Calculated properties

[r2SCAN+rVV10] polar orthorhombic (Pca21) HfO2 with Y on 3.12% of the cation sites, Gd on 3.12% of the cation sites and compensating vacancies on 1.56% of the O sites, stress-free, one quasi-random Hf30YGdO63 cell, uniform polarization reversal with oxygen crossing the cation planes, through Pbcm (remark: this method missed its lab check; real films switch at far lower fields): intrinsic coercive field for forward switching, from the steepest slope of the energy path = 18.5 MV/cm, intrinsic switching field from the maximum slope of the energy path, backward = 18.1 MV/cm
[HSE06] one hydrogen atom at an oxygen vacancy site in amorphous InGaZnO4 with a low density of 4.75 g/cm³ (remark: a learned potential made the glass; not checked against measurements): site-to-site spread (SD) of the lowest single-jump barrier, metal-site H to OH, q = +1 = 0.39 eV, standard deviation among sites of the lowest barrier to a single H jump between cations, q = +1 = 0.62 eV
[HSE06] a Ga vacancy with added 2 H near the interface of amorphous SiO2 on amorphous InGaZnO4 (model 2), 2.4 Å into the amorphous InGaZnO4 from interface 1 (remark: one site in one model; the defect moves or rebonds away from this site): net magnetic moment (spin only) in charge state +1 = 0.00 Bohr magnetons
[r2SCAN+rVV10] clean Cu(111) surface after uptake of 1.5 S atoms/nm², surface area of 0.66 nm² per cell: total number of ruptured back bonds in the cell = 0.0
[HSE06-D3(BJ)//r2SCAN+rVV10] SiO2(101) surface (α-cristobalite) bearing 4.9 OH/nm² as single silanols, reaction O-SiH3* + H2O → O-SiH2(OH)* + H2 (co-reactant's ligand exchange; following O-H* + SiH3(NiPr2) → O-SiH3* + HNiPr2; the grafted Si is bonded to one O of the surface), A = 1.63 nm² per surface cell (remark: not checked against measurements): adsorption energy of the reactant before it reacts (negative values mean binding) = -0.70 eV, energy change on going from the separated reactants to the separated products = -1.21 eV, reaction energy ΔE, separated reactants → separated products, at the most favorable site found = -1.27 eV, energy of the adsorbed products relative to the separated reactants, before desorption = -1.32 eV, desorption energy of the gaseous product = 0.11 eV
[r²SCAN] near-interfacial O_i defect in an a-Al2O3/a-InGa3Zn2O8 stack, 6.4 Å into the amorphous InGa3Zn2O8 from interface 2, bonded to 1 O at charge +2, bonded to 1 Ga + 2 In + 1 Zn at charge -2 (remark: one site in one model; the glass itself may hold the carrier; the same calculation in HSE06 missed its lab check): trap energy E_T − E_V for the +2/+1 transition, with respect to the a-InGa3Zn2O8 valence band = 0.18 eV
[harmonic transition-state theory on RPBE//rev-vdW-DF2] the reaction CH3CHCH* → CH3CCH* + H* on Al/Sc-terminated Al3Sc(111): decadic logarithm of the forward rate coefficient in s⁻¹ at 200 °C = 6.4, decadic logarithm of the forward rate coefficient in s⁻¹ at 300 °C = 7.4, decadic logarithm of the forward rate coefficient in s⁻¹ at 400 °C = 8.1, 300 °C reverse rate constant per site at unit coverages, log10(k/s⁻¹) = 6.1
[transition-state theory on optB88-vdW//r2SCAN+rVV10] clean (110) facet of W, reaction Ru(tmm)(CO)3 → C7H5O3Ru* + H* (by C-H scission; Ru(tmm)(CO)3 = tricarbonyl(trimethylenemethane)ruthenium) at a full inhibitor layer of acetic acid (bound by AcOH → C2H3O2* + ½ H2; 7.4 per nm²), supercell area 1.48 nm², p_gas = 10 Pa (remark: not checked against measurements; from a constrained structure, not a true saddle; the final products' energy is unknown; the inhibitors move aside, over an unknown barrier; with estimated vibrations): lg(r_net / s⁻¹) per site, competing pathways excluded, T = 150 °C = -58.8, lg(r_net / s⁻¹) per site, competing pathways excluded, T = 250 °C = -48.3, lg(r_net / s⁻¹) per site, competing pathways excluded, T = 350 °C = -41.0
[r²SCAN] regular Ga-O bonding site near the all-amorphous interface of Al2O3 on InGaZnO4, 2.3 Å into the amorphous InGaZnO4 from interface 1, total charge 0, reaction: among the atoms of Ga-O + H2, a step that breaks Ga-O, In-O, In-O, In-O, Zn-O, Zn-O, Zn-O, O-Al and H-H and forms In-O, In-O, Zn-O, Zn-H, Zn-O, O-H and O-Al (remark: one path at one site in one model; may include a change elsewhere in the stack; not checked against measurements): total-energy change from initial to final state = 0.68 eV
[r2SCAN+rVV10] layered hexagonal polymorph of Al0.67Sc0.33N (kept unbuckled) containing 2.08% calcium in its cation sublattice and 2.08% oxygen in its anion sublattice, cell and ions relaxed to zero stress, single Al31Sc16CaN47O SQS cell: Q_Bader(Al), mean = 2.51 e, Q_Bader(Sc), mean = 1.88 e, Q_Bader(Ca), mean = 1.41 e, Q_Bader(N), mean = -2.29 e, Q_Bader(O), mean = -1.61 e
[r2SCAN+rVV10] OH-covered wurtzite CoO(0001) (5.7 bridging OH/nm²) as a model for the native oxide on Co, tricarbonyl(trimethylenemethane)ruthenium adsorbed on a full inhibitor layer of acetic acid (bound by AcOH + OH* → C2H3O2* + H2O; 5.7 per nm²), less one molecule per cell,, A = 1.40 nm² per cell: d(H_mol···O_inh), shortest = 2.30 Å, height of the precursor's Ru relative to the undisturbed layer's topmost non-H atom = 1.7 Å, net Bader charge on the adsorbed molecule = -0.01 e
[r²SCAN] alpha-Al2O3, Pd substitutional on Al, total spin moment of 1 μB in the 0 charge state and 2 μB in the -1 charge state (remark: the carrier changes its orbital on the way; such barriers missed their lab check, and real ones can be far lower): classical electron-capture energy barrier from the crossing of the configuration-coordinate curves, initial charge 0 = 1.31 eV, Marcus barrier for electron capture in charge state 0 = 1.58 eV, ΔE_b for h⁺ capture (Marcus), initial charge state -1 = 0.54 eV
[ωB97X-D3(BJ)] gaseous Sn(dmamp)2⁻, doublet, rearranged, anion of: bis(1-dimethylamino-2-methyl-2-propoxo)tin (remark: the ion is at best metastable): Hirshfeld charge q(Sn) = -0.03 e, integrated spin density on the Sn atom (Hirshfeld partitioning) = 0.80
[r2SCAN+rVV10//rev-vdW-DF2] dissociation of adsorbed SiO into adsorbed O and Si on Si-terminated tetragonal MoSi2(112) (remark: the same calculation in rev-vdW-DF2 missed its lab check; the surface itself rearranges): E_a from the adsorbed reactant = 0.98 eV
[r2SCAN+rVV10] initially bare TiN(100), after adsorbing 8.4 Cl per nm², removal of one surface atom as TiCl4(g), 0.71 nm² cell (remark: not checked against measurements; an upper bound): energy cost of removal at the easiest site found, with any ligands abstracted from the surface = 3.43 eV
[BEEF-vdW on rev-vdW-DF2 geometries] bare rutile TiO2(110), ordered monolayer of the thiol C12H26S (R-SH → RS* + H*, R = dodecyl, H* on a surface anion), coverage 5.23 molecules nm⁻², 2 per surface cell (remark: not checked against measurements; sensitive to the slab's thickness; not every molecule is bonded to the surface; protons moved, so the layer isn't quite the equation's product): reaction energy per molecule relative to the uncoated surface and gas-phase molecules (negative = favorable) = -1.02 eV